Computed values

Rh2P on c-BN(001) by DFT-r2SCAN => interface energy 4.78 J/m²
F-43m InP(110) on P-4m2 AlInAs2(100) [zincblende (110)] by r²SCAN+rVV10 => work of separation 1.82 J/m², shortest distance across 2.37 Å, interface dipole -0.11 eV
lanthanum oxyorthosilicate (100) (P21/c)/La3TaO7(110) (Cmcm) stack by r²SCAN+rVV10 => work of separation 1.94 J/m², shortest distance across 2.30 Å, interface dipole 0.89 eV
Nb3Au(111) (Pm-3n)/gallium germanium telluride (0001) (R-3m) by r²SCAN+rVV10 with HSE06 band edges (remark: this method failed a lab check: a barrier's change between two metals on one substrate) => electron barrier 0.81 eV, hole barrier -0.01 eV
2D heterostructure platinum disulfide/ZrSeS by r²SCAN+rVV10 => binding energy 14.23 meV/Å², spacing 3.31 Å, interface dipole -0.016 eV
Zr-terminated strontium zirconate (101) (orthorhombic perovskite structure)–cobalt aluminide (110) interface by r²SCAN+rVV10 => spacing 1.34 Å
ZrBi on aluminum nitride (10-10) by DFT-r2SCAN => interface energy 1.75 J/m²
Ti3C2Cl2/α-In2Se3 monolayer (octahedral indium down) by r²SCAN+rVV10 with HSE06 band edges (remark: this method failed a lab check: a barrier's change between two contacts, against spectra) => electron barrier -0.189 eV, hole barrier 1.727 eV
Zr0.8Al0.2O1.9/germanium interface by r²SCAN with hybrid band edges (remark: a learned potential made the glass; this method failed its lab check) => electron barrier 2.214 eV, hole barrier 2.964 eV
neodymium orthoborate (101) (Pnma)/lead selenide (100) (Fm-3m) stack by r²SCAN+rVV10 => work of separation 0.55 J/m², shortest distance across 2.35 Å, interface dipole -0.79 eV
Y2MoO6(100) (C2/c)/strontium molybdate (001) (I41/a) stack by r²SCAN+rVV10 => work of separation 1.02 J/m², shortest distance across 2.31 Å, interface dipole 0.02 eV
Sm on InAs(001) by r²SCAN with HSE06 band edges (remark: this method failed a lab check: a barrier's change between two contacts on one III–V crystal; this method failed a lab check: a barrier's change between two nitrides or other such compounds on Si or Ge; 4f levels left out) => electron barrier -0.61 eV, hole barrier 0.86 eV